First-principles data

compound; system; theory; remark; min. Ni-Si bond distance [angstrom]; maximum Ni–Si bond length [angstrom]; d(Ni–N_ads) [angstrom]
bare Pnma-NiSi(010) (shortest cell edge along b); "surface Ni atom (bonded to 4 Si, and to N of the adsorbate; 0.1 Å above the adsorbate-free surface's top heavy atom) beside intact adsorbed N2O, coverage 0.89 per nm²"; r²SCAN+rVV10; "the thin slab distorts; the surface is metastable, as it has a lower form; at best metastable, as a reacted form is lower; a bond of the surface opens"; 2.22; 2.33; 1.93